First-principles data

[rVV10] C2HCl5 (Pnma): harmonic mean of the directional hole effective masses = 3.123 m0